La2CaAs2 (space group P4/mbm, #127)
functional: r2SCAN+rVV10
quadrupole coupling size (La): 54.9 MHz
highest NQR line (La): 11.7 MHz
field gradient Vzz (As): -1.87 ×10²¹ V/m²
field gradient's asymmetry (As): 0.19
quadrupole coupling size (As): 14.0 MHz
highest NQR line (As): 7.06 MHz

Cr3YBa2O7 (space group Pmmm, #47)
functional: r²SCAN
Neel temperature: 423 K
mean field temperature: 609 K
Curie Weiss temperature: -486 K
magnon bandwidth: 113 meV
fastest magnon speed: 31 km/s
slowest magnon speed: 25 km/s

Al2IrY (space group Cmcm, #63)
functional: r²SCAN
bulk modulus: 101 GPa

Ga2VZr6 (space group P-62m, #189)
functional: r²SCAN
quadrupole coupling size (Ga): 8.52 MHz
highest NQR line (Ga): 4.26 MHz

Sr2BrClF2 (space group P4mm, #99)
functional: r²SCAN
mean electron mass: 0.54 electron masses

CaSmCuO3Cl (space group P4/nmm)
functional: r2SCAN+U
largest spin moment within a sphere without 4f moments: 0.58 μB

Cu9Mn3Nd2As7 (space group P-6, #174)
functional: r²SCAN
interband ε2 (0.5 eV): 15
interband ε2 (0.75 eV): 13
interband ε2 (1 eV): 15
interband ε2 (1.25 eV): 21
interband ε2 (1.5 eV): 26
interband ε2 (2 eV): 24

Tl3Pu2TiTe6 (space group C2/m)
functional: r2SCAN+rVV10
energy above hull: 23 meV/atom
cohesive energy: 3.76 eV/atom
density: 7.95 g/cm³
formation energy with spin-orbit coupling: -0.845 eV/atom